First-principles data

formula  symmetry  functional  result
C8H10K2N2Zn  C2/c  r2SCAN+rVV10  c-axis hole effective mass 1.5 m0; hole effective mass perpendicular to the bc plane 39 m0; hole effective mass along b 46 m0
Ti5Ba6OS15  C222_1  r2SCAN  effective mass of holes in the a direction 0.83 m0; c-axis hole effective mass 2.0 m0; hole effective mass along b 7.9 m0
C18H8B2N4O4  P-1  r2SCAN+rVV10  effective hole mass along a direction 18 degrees from the crystallographic b axis 0.51 m0; m*h (∥ [011]) 2.1 m0
rubidium praseodymium terbium selenide (Rb3PrTb2Se6)  C2/m  r2SCAN+rVV10  effective mass of holes in the a direction 0.54 m0; hole effective mass along b 0.54 m0; effective hole mass along the ab-plane normal 3.3 m0
Ba2NBr  R3m  r2SCAN+rVV10  effective mass of holes in the a–b plane 4.0 m0
francium actinium oxide (FrAcO2)  P6_3/mmc  r2SCAN  effective mass of holes in the a–b plane 2.3 m0; c-axis hole effective mass 8.7 m0
CrSAt  Pmmn  r2SCAN+rVV10  effective mass of holes in the a direction 0.27 m0; c-axis hole effective mass 1.1 m0; hole effective mass along b 3.1 m0
potassium manganese hydride (K2MnH5)  P4/mmm  r2SCAN  effective mass of holes in the a–b plane 46 m0; c-axis hole effective mass 0.30 m0
RbTlH2Cl4  I422  r2SCAN+rVV10  effective mass of holes in the a–b plane 1.0 m0; c-axis hole effective mass 0.60 m0
RbLi2F3  I4/mmm  r2SCAN  effective mass of holes in the a–b plane 1.6 m0
LiScUSe4  Imma  r2SCAN+rVV10  hole effective mass along b 0.88 m0; c-axis hole effective mass 5.6 m0; effective mass of holes in the a direction 11 m0
C16H13NO3  P-1  r2SCAN+rVV10  hole eff. mass (16° from [1−11]) 3.4 m0; hole eff. mass (27° from [110]) 5.9 m0; hole eff. mass (29° from [1−1−1]) 6.5 m0